Computed values

tetragonal Sc2RuIn (P4/mmm, no. 123)
functional: r²SCAN
v_F (rms): 6.70 10⁵ m/s
a-axis plasma energy ħω_p: 3.71 eV
b-axis plasma energy ħω_p: 3.71 eV
c-axis plasma frequency: 5.35 eV